Sc3Hg4Si (space group Immm)
functional: r²SCAN
E_form: -0.33 eV atom⁻¹

KBa3CuO4 (space group I4mm)
functional: PBE
proportion of oxygen p states at the valence band edge: 54 %
Cu-d weight at the VB edge: 41 %

Li3AsF6 (space group C2/m)
functional: r²SCAN
volume per atom: 11.5 A^3/atom

MnFeO2 (space group P-4m2)
functional: r²SCAN+U
volume per atom: 12.6 A^3/atom

YbCdSi (space group P6_3/mmc)
functional: r²SCAN
bulk modulus K: 59 GPa

CsFe2N2 (space group I4/mmm)
functional: r²SCAN
E_form: -0.12 eV atom⁻¹

Ba3U2Zr2O13 (space group I4/mmm), spin polarisation off
functional: r²SCAN
theoretical density: 7.20 g/cm^3
cohesive energy (E_coh): 6.68 eV atom⁻¹

RbAgF2 (space group Cmcm)
functional: r²SCAN
electron–phonon contribution to dE_g/dT near 300 K (r2SCAN phonons, no thermal expansion): -0.857 meV/K